Simulation summary

- CuSbS [Pmn21]: DFT-r2SCAN shear modulus G 23.3 GPa, Young's modulus (Y) 63.6 GPa, ν 0.36, calculated density 6.12 g/cm3, bulk modulus (K) 76.5 GPa, elastic anisotropy (universal index) 0.53